Calculated properties

In2 O3 [Pnma, no. 62] by SCAN (remark: doubtful: it includes the strain energy of another functional's geometry) → ΔHf -1.65 eV per atom [lab value: In2 O3 (Ia-3): formation enthalpy -925.27 kJ/mol (298 K)]
Sb2 Te3 [R-3m, no. 166], ε_biax = -2% in the (0001) plane by optB88-vdW → calculated electronic band gap 0.00 eV [lab value: unstrained Sb2 Te3 (R-3m): band gap 0.3 eV (300 K)]
KAlRu2O6 [Imm2] by r²SCAN+rVV10 (remark: doubtful: the average over energy may be far from the value at the Fermi level itself, and can even change the other way) → density of states within about 0.2 eV of the Fermi energy 0.587 states/eV per atom
C5 Pb1 Si4 [R3m, no. 160], -3.6% equibiaxial strain in (0001), other strain components zero by DFT-PBE → softest optical mode frequency at q = 0 (negative if unstable) 70.97 cm⁻¹
HgZn3Te4 [P3m1] by DFT-r2SCAN → electron band mass 0.08 m0
In2 P1 Sb1 [R-3m, no. 166], ε_biax = +1% in the (0001) plane by PET-OMat-S (machine-learned potential) → strain energy 0.654 meV/atom, average in-plane normal stress (+ tensile, − compressive) 0.299 GPa
ZB GaAs, +2.4% equibiaxial strain in (110), other strain components zero by bond-order (force field) → strain energy 14.01 meV/atom, average in-plane normal stress (+ tensile, − compressive) 3.927 GPa
La2 Mg1 Ni2 [P4/mbm, no. 127], ε_biax = +2% in the (001) plane by DFT-r2SCAN (remark: doubtful) → density of states within about 0.2 eV of the Fermi energy 0.795 states/eV per atom